First-principles data

r2SCAN+rVV10 run on Ba4OPSb (space group I4mm) finished: G-modulus = 19.8 GPa, elastic modulus = 50.9 GPa, ν = 0.29, density = 5.01 g/cm^3, modulus of hydrostatic compression = 39.9 GPa, AU = 0.09
DFT (r2SCAN) run on BiIrMg3 (space group Pmma) finished: free-carrier plasma frequency = 5.14 eV, rms band velocity at the Fermi level = 8.86 ×10⁵ m/s, ρλ = 17.7 ×10⁻¹⁶ Ω m², lowest free-carrier plasma energy = 4.02 eV, maximum Drude plasma frequency = 6.51 eV, product of resistivity and electron mean free path along the most favourable axis = 12.7 ×10⁻¹⁶ Ω m²
DFT (r2SCAN) run on F6K2NaPu (space group P21/c) finished: splitting between the top valence band and the next same-spin band = 0.00 eV
r2SCAN+rVV10 shifted to the HSE06 gap run on AgCaCl5K2 (space group Cmc21) finished: static refractive index n(0) = 1.69, optical dielectric constant = 2.86, n at 589 nm = 1.71, optical birefringence (λ → ∞) = 0.004, birefringence at a wavelength of 589 nm = 0.005, Abbe number Vd = 43
DFT (r2SCAN) run on Sr3Ni4Ge4 (space group Immm) finished: elastic stiffness constant C44 = 34.9 GPa, elastic stiffness constant C55 = 39.7 GPa, elastic stiffness constant C66 = 33.4 GPa
r2SCAN+U run on B2Ni5O10V (space group Pmc21) finished: fractional change in magnetic moment per fractional change in volume = 0.09, modulus of hydrostatic compression = 190 GPa
r2SCAN+rVV10 run on Tl2S5 (space group P212121) finished: elastic stiffness constant C44 = 6.2 GPa, elastic stiffness constant C55 = 7.3 GPa, elastic stiffness constant C66 = 6.3 GPa
DFT (r2SCAN) run on NaO4PuRb2 (space group P2/m) finished: enthalpy of formation = -2.31 eV atom⁻¹